crystal; space group; case; functional; result
(331)-oriented Zr6Re2Os surface; Cmcm; -; r²SCAN; work function 4.12 eV
Fe10Co3Si11; P3; double counting: fixed, bands: r2scan, kelvin: 600; r2SCAN+DMFT at 600 K with a fixed double counting; "resistivity's change with a tenth of the assumed scattering rate 1 %; paramagnet's power factor at 600 K by DMFT 0.1 μW/(cm K²); paramagnet's electronic thermal conductivity at 600 K by DMFT 4.9 W/(m K)"